DFT results

Within DFT (PBEsol), Au2CuSb in P4/mmm is found to have a lowest ω_opt(Γ) (< 0 if imaginary) of -33.80 1/cm.

Within EAM (force field), rhombohedral Ni6Zr7 in R-3m is found to have a lowest ω_opt(Γ) (< 0 if imaginary) of 36.47 1/cm.